WSi2 in I4/mmm, C11b structure, in tension along [110], other stresses relaxed; r2SCAN meta-GGA (remark: not checked against measurements; in r2SCAN an instability sets in before the peak); engineering tensile strain at peak stress 22.5 %
Si in Fd-3m, in tension along [210], other stresses relaxed; r2SCAN meta-GGA (remark: not checked against measurements); engineering tensile strain at peak stress 22.5 %